Calculations on a Ga vacancy near the interface of Al2SiO5 on GaN(0001) (3.5 Å into the GaN from interface 1, the Ga face, (0001), of GaN against Al2SiO5, at a site bonded to 4 N) with HSE06 hybrid DFT (remark: one site in one model; the defect moves or rebonds away from this site; includes a wider rearrangement of the stack; not converged with the cell's size; an unsure charge correction; this method missed its lab check) yield a vertical level above valence band of GaN (charge +4 to +3) of 1.73 eV, a relaxation energy after the vertical transition (charge +4 to +3) of 0.96 eV, a vertical level above valence band of GaN (charge +3 to +4) of -0.29 eV, a relaxation energy after the vertical transition (charge +3 to +4) of 1.05 eV and a mass-weighted displacement ΔQ between the charge states (+4/+3) of 1.8 amu^½ Å.
With HSE06 hybrid DFT, we obtain for a Ga vacancy near the interface of SiO2 on the polar faces of GaN (5.9 Å into the GaN from interface 1, the Ga face, (0001), of GaN against SiO2, at a site bonded to 4 N) (remark: one site in one model; not converged with the cell's size; an unsure charge correction; this method missed its lab check) a vertical level above valence band of GaN (charge -2 to -3) of 2.79 eV, a relaxation energy after the vertical transition (charge -2 to -3) of 0.69 eV, a vertical level above valence band of GaN (charge -3 to -2) of 1.55 eV, a relaxation energy after the vertical transition (charge -3 to -2) of 0.54 eV and a mass-weighted displacement ΔQ between the charge states (-2/-3) of 1.9 amu^½ Å.
With HSE06 hybrid DFT, we obtain for a missing aluminum atom near the interface of Al0.25Ga0.75N coherently grown on GaN(0001) (depth 1.6 Å in Al0.25Ga0.75N from interface 1, GaN Ga-face (0001) contacting Al0.25Ga0.75N, bonded to 4 N) (remark: one site in one model; this method missed its lab check) a vertical level above valence band of GaN (charge -1 to -2) of 2.38 eV, a relaxation energy after the vertical transition (charge -1 to -2) of 0.60 eV, a vertical level above valence band of GaN (charge -2 to -1) of 1.28 eV, a relaxation energy after the vertical transition (charge -2 to -1) of 0.51 eV and a mass-weighted displacement ΔQ between the charge states (-1/-2) of 1.5 amu^½ Å.
Calculations on interstitial H near the HfO2/GaN(0001) interface (N-face (000-1) GaN against HfO2, interface 2, 0.1 Å into the GaN, neighbours 1 N (charge +1) or 2 Hf (charge -1)) with HSE06 hybrid DFT (remark: one site in one model; a metastable level; the H stays a proton, with its electrons on the stack's own atoms; this method missed its lab check; includes rebonding) yield a vertical level above valence band of GaN (charge -1 to 0) of -0.14 eV, a relaxation energy after the vertical transition (charge -1 to 0) of 2.14 eV and a mass-weighted displacement ΔQ between the charge states (0/-1) of 8.0 amu^½ Å.